{"formula": "monoclinic hafnia", "case": "Ti(Hf)–Mg(Hf) complex, charge -1, spin 1/2, about C1 symmetry, nucleus: O with 3 Hf at 2.05 to 2.19 Å, 2.61 Å from the atom with the most spin", "xc": "r2SCAN on HSE06 geometries", "remark": "this charge is never the stable one; in a test radical the isotropic part was over 25% off the all-electron value", "isotropic part of the ¹⁷O hyperfine tensor [MHz]": -19.7, "anisotropic ¹⁷O hyperfine coupling constant b (A∥ = a + 2b) [MHz]": -14.5}
{"formula": "GeO₂ in the amorphous state", "case": "reaction Ge-O + NH3 → Ge-NH2 + H-O of one molecule with one Ge-O bond, local geometry of one site selected for a low transition state: Ge–O 1.77 Å, Ge–O–Ge 114°, 4 O nearest neighbours at the attacked Ge, 2 Ge at the leaving O", "xc": "PBE0-D3(BJ) on r2SCAN+rVV10 geometries", "remark": "barely checked against measurements; a learned potential made the glass; probably about 0.2 eV too low, to judge by coupled cluster on molecules", "ETS (vs. free gas + empty glass) [eV]": 0.01, "activation energy Ea from the lowest-energy pre-reaction state at the bond [eV]": 0.59}
{"formula": "ordered AlSb₀.₁₂₅As₀.₈₇₅", "sg": "F4̄3m, cubic", "case": "point defect H(As), ordered alloy, 24g site, 4 Al neighbours at a mean 2.47 Å", "xc": "DFT-HSE06", "transition level (0/+2) above Ev [eV]": 0.62, "transition level (0/+2) below Ec [eV]": 1.05}
{"formula": "Ga₂O₃ in the amorphous state", "case": "O atom (bonded to 3 Ga; 2.94 Å from the defect) at an O vacancy (charge +2; the missing O was bonded to 3 Ga; nearest metals Ga at 1.8 Å, Ga at 2.1 Å, Ga at 2.4 Å, Ga at 2.8 Å and Ga at 3.3 Å)", "xc": "DFT-r2SCAN", "remark": "such values missed their lab check; a learned potential made the glass; the structure isn't a minimum in HSE06; includes a lasting rearrangement of the glass; the sign means little, as η is near 1", "C_Q(¹⁷O) [MHz]": 4.58, "EFG tensor asymmetry": 0.94}
{"formula": "Ni substituting for Co at the Σ5 (310)[001] symmetric tilt grain boundary in fluorite CoSi2", "case": "1.12 solute atoms per nm²", "xc": "RPBE", "remark": "not checked against measurements; a lower structure may exist", "E_seg at the most stable site vs. the same site type in bulk CoSi₂ (negative if bound) [eV]": -0.14}
{"formula": "Sc₂O₃ in the amorphous state", "case": "one Ar atom, at one cell's bottleneck, in a ring of 4 Sc and 4 O atoms, centred 1.98 Å from the nearest atom of the undisturbed glass, closest contact Ar to O 2.38 Å", "xc": "transition-state theory on r2SCAN+rVV10", "remark": "not checked against measurements; a learned potential made the glass; bonds of the glass change; a lower path may be missing; uncertain by an order of magnitude or more; a real film may be far more permeable", "cell-specific log10 permeability (mol/(m s Pa), dilute gas, T = 25 °C)": -103.2, "cell-specific log10 permeability (mol/(m s Pa), dilute gas, T = 200 °C)": -70.4, "cell-specific log10 permeability (mol/(m s Pa), dilute gas, T = 400 °C)": -53.8}
{"formula": "bulk InSb (F-43m) in which 3.12% of the indium sites are occupied by germanium (impurity density 4.5×10²⁰ cm⁻³)", "case": "neutral dopants in a periodic supercell, undoped r2SCAN+rVV10 lattice parameters", "xc": "DFT-r2SCAN", "remark": "not checked against measurements", "shift of the Fermi level relative to the conduction band edge due to spin-orbit coupling (rigid-band undoped host, same electron count) [eV]": -0.122}
{"formula": "cleavage of the Si(OH)F-Si back bond (the Si-Si bond) by water with NH₃ as helper on an edge of a ten-atom Si cluster capped with H, representing a Si(100) face, in aqueous solution", "case": "3 additional explicit water molecules, 1 M etchant, associative mechanism", "xc": "ωB97M-V/SMD//B3LYP-D4", "remark": "this method missed its lab check", "electronic energy of the pre-reaction complex with respect to the separated reactants [kJ mol⁻¹]": -65.0, "electronic energy ΔE of transition state 1 (hydrogen transfer and Si–O bond formation) referenced to the free reactants [kJ mol⁻¹]": -20.7, "ΔEel (separated reactants → INT1 adduct) [kJ mol⁻¹]": -71.4, "electronic energy of transition state 2, where the silicon–silicon bond breaks, relative to infinitely separated reactants [kJ mol⁻¹]": -44.6, "electronic energy of the post-cleavage intermediate Int2 (new ligand on the central atom) relative to the separated-reactant asymptote [kJ mol⁻¹]": -75.0, "electronic energy change from the separated reactants to transition state 3 (hydrogen transfer) [kJ mol⁻¹]": -49.4}
{"formula": "α-cristobalite SiO₂(101) with a single-silanol surface concentration of 4.9 × 10¹⁴ cm⁻²", "case": "reaction O-H* + SiI4 → O-SiI3* + HI (first ligand exchange), cell area 1.63 nm²", "xc": "HSE06-D3(BJ)//r2SCAN+rVV10 with a CCSD(T) cluster correction", "remark": "not checked against measurements", "pre-reaction adsorption energy (negative = energetically favorable) [eV]": -0.84, "E_rxn (non-interacting reactants to non-interacting products) [eV]": -0.77, "E(adsorbed products before desorption) − E(separated reactants) [eV]": -1.22, "volatile by-product desorption energy [eV]": 0.45}
{"formula": "unpassivated MgO(100) surface", "case": "etch step CCl4(g) → CCl3 (on 2 Mg) + Cl (on 2 Mg), where the CCl3 is held only through its Cl, with no bond from its C to the surface (CCl4 breaking its C-Cl bond), cell area 1.41 nm²", "xc": "transition-state theory on r2SCAN+rVV10", "remark": "not checked against measurements; the saddle may be that of another motion", "base-10 logarithm of the reaction rate in s⁻¹ per unoccupied site, starting from the gaseous reactant at 1 Torr and 25 °C": -11.8, "base-10 logarithm of the reaction rate in s⁻¹ per unoccupied site, starting from the gaseous reactant at 1 Torr and 250 °C": -5.0, "base-10 logarithm of the reaction rate in s⁻¹ per unoccupied site, starting from the gaseous reactant at 1 Torr and 600 °C": -1.2, "common logarithm of the rate coefficient in s⁻¹ for crossing the barrier from the adsorbed state at 25 °C": -9.0, "common logarithm of the rate coefficient in s⁻¹ for crossing the barrier from the adsorbed state at 250 °C": 1.2, "common logarithm of the rate coefficient in s⁻¹ for crossing the barrier from the adsorbed state at 600 °C": 6.7}
{"formula": "N-doped amorphous Ga-Zn-O (one N_O, Ga:Zn = 2:1)", "case": "on a host O site, original nearest neighbours Ga (1.80 Å), Ga (1.84 Å) and Zn (2.13 Å)", "xc": "DD-PBE0", "remark": "a learned potential made the glass; not checked against measurements, and a related check on crystals missed; a single hole may be bound too weakly; one site in one model; includes a lasting rearrangement of the glass", "effective electron–electron correlation energy U [eV]": 0.14}
{"formula": "bare bixbyite In2O3(111)", "case": "reaction MoO2Cl2 → MoO2Cl* + Cl* (dissociative adsorption), 1.78 nm² supercell", "xc": "r2SCAN+rVV10", "remark": "not checked against measurements; the product has a lower form", "reaction energy relative to the separated reactants [eV]": -2.72, "reaction energy for the lowest-energy site found, from separated reactants to product [eV]": -3.22}
{"formula": "the reaction iPr-amd* → CH3CH(CH3)NCCH3* + CH3CH(CH3)N* on Al/Cu-terminated θ-CuAl2(101)", "case": "iPr-amd: N,N'-diisopropylacetamidinate", "xc": "harmonic transition-state theory on r2SCAN+rVV10//rev-vdW-DF2", "remark": "the same calculation in rev-vdW-DF2 missed its lab check on barriers", "log10 of the rate constant of the forward reaction in s⁻¹ at 200 °C": -2.0, "log10 of the rate constant of the forward reaction in s⁻¹ at 300 °C": 0.4, "log10 of the rate constant of the forward reaction in s⁻¹ at 400 °C": 2.1, "log10 of the reverse rate constant in s⁻¹ at 300 °C, per site at unit coverages": -4.2}
{"formula": "Ge(100)-(2×1), with one Cl on each dimer atom", "case": "etch step (*Ge)2GeCl2 + HF(g) → (*Ge)GeCl2F + *GeH (HF breaking the Ge-Ge back bond; once the site has reacted with 1 Cl2), 1.28 nm² cell", "xc": "r2SCAN+rVV10", "remark": "this method missed its lab check on barriers; includes the strain of a crowded layer", "E(TS) − E(adsorbed reactants) [eV]": 1.02, "ETS (relative to separated reactants) [eV]": 0.63, "energy barrier for the reverse reaction [eV]": 1.44, "overall activation barrier ΔE‡ (largest uphill difference between any state and a subsequent one) [eV]": 1.02}
{"formula": "MgF₂ (110)", "case": "ligand transfer F* + SiCl(CH3)3 → Cl* + SiF(CH3)3, which hands Cl to a top Mg atom (originally bonded to 5 F), 1.58 nm² supercell", "xc": "RPBE//r2SCAN+rVV10", "remark": "not checked against measurements", "adsorption energy of the reactant in the initial state, negative when bound [eV]": 0.01, "energy of reaction from the isolated reactants to the adsorbed products, without desorption [eV]": 0.58}
{"formula": "w-aluminum nitride", "case": "point defect As(Al), charge state -1, 1 unpaired electron, free-carrier scattering neglected, directionally averaged", "xc": "PBEsol (partly with r2SCAN force constants) + T-matrix and Boltzmann transport", "remark": "the same calculation in r2SCAN missed its lab check on dopants that give free carriers; the defect's scattering is probably a little low; leaves out scattering by the defect's spin or reorientation; from a small supercell, whose images affect the defect strongly", "lattice heat conductivity for 1 × 10¹⁷ defects per cubic centimetre at room temperature [W/m-K]": 311, "lattice thermal conductivity at room temperature for a defect concentration of 1 × 10¹⁸ cm⁻³ [W/m-K]": 294, "κL at room temperature with 1 × 10¹⁹ defects/cm³ [W/m-K]": 218, "lattice heat conductivity for 1 × 10²⁰ defects per cubic centimetre at room temperature [W/m-K]": 93.7}